Compound, Space group, Method, Result
lanthanum hafnium boride LaHfB4, #191, r²SCAN, electronic density of states N(E_F) with SO coupling 0.30 per eV per atom; cohesive energy E_c including the spin-orbit interaction 6.48 eV atom⁻¹
AuSb2 (gold diantimonide), #63, r²SCAN+rVV10, electronic density of states N(E_F) with SO coupling 0.36 per eV per atom
SrSbS3, #62, r²SCAN, electronic density of states N(E_F) with SO coupling 0.25 per eV per atom
Cu2PuS3, P21/m, r²SCAN+rVV10, electronic density of states N(E_F) with SO coupling 0.28 per eV per atom
TaSe4At, #2, r²SCAN+rVV10, electronic density of states N(E_F) with SO coupling 0.41 per eV per atom
Th2Ru2Pb, Cmmm, r²SCAN, electronic density of states N(E_F) with SO coupling 0.52 per eV per atom
Ba-Ag-In-Pb compound BaAgIn2Pb, #107, r²SCAN, electronic density of states N(E_F) with SO coupling 0.24 per eV per atom
Ti3BiN, Cmcm, r²SCAN, electronic density of states N(E_F) with SO coupling 0.72 per eV per atom
Au-Ga-Sn compound Au4Ga2Sn, #166, r²SCAN, electronic density of states N(E_F) with SO coupling 0.37 per eV per atom
americium iridium hydride AmIrH6, #166, r²SCAN, electronic density of states N(E_F) with SO coupling 0.64 per eV per atom
Ca-Mg-Pt-In compound CaMgPtIn, #38, r²SCAN, electronic density of states N(E_F) with SO coupling 0.36 per eV per atom
uranium plutonium nitride U2PuN3, #71, r²SCAN, electronic density of states N(E_F) with SO coupling 0.88 per eV per atom